Calculated properties

Task: estimate the rev-vdW-DF2 result for AlH2(dmap) adsorbed on Al-terminated NiAl(100) (dmap: 1-dimethylamino-2-propoxide).
Answer: C–O bond distance in the adsorbate 1.44 angstrom, Al–N bond distance in the adsorbate 2.07 angstrom, r_max(C–N), adsorbate-internal bonds 1.49 angstrom and r_max(Al–H), adsorbate-internal bonds 1.87 angstrom